[ωB97X-D3(BJ)] gas-phase ligand exchange Ni(acac)2 + SiH3N(CH3)2 → Ni(N(CH3)2)(acac) + SiH3OC(CH3)(CHC(CH3)(O)), acac: acetylacetonate (remark: a ground state's spin is unsure): reacting Ni-O bond length in reactant 1 = 1.93 Å, Mayer bond order of the first reactant's reacting nickel–oxygen bond = 1.03, Ni partial charge in the first reactant (Hirshfeld scheme) = 0.42 e